First-principles data

* InZr₃N₂ (P6₃/mmc, no. 194): r2SCAN+rVV10 bulk modulus B 173 GPa